Calculated properties

Cs8K2Cu2O4TeS (No. 139); GAM; enthalpy of mixing ΔH_mix from the P4/mmm end members Cs4KCuO2Te and Cs4KCuO2S -0.263 meV atom⁻¹